Calculated properties

Crystal & Case & Functional & Remark & r(Ru···C) of the scissile bond in the transition structure [Å] & Magnitude of the imaginary frequency at the transition state in the rigid-slab approximation [cm-1] & net adsorbate charge at the transition state from Bader analysis [e] & ΔZPE‡ (forward) [eV] \\
\hline
reaction RuO(dmpd)* → RuO* + dmpd* on Ru(0001) & dmpd: 2,4-dimethylpentadienyl & rev-vdW-DF2 & the barrier may be far too high, as the path may not begin at the reactant's lowest pose; an earlier saddle may be higher & 3.05 & 64 & -1.27 & -0.06 \\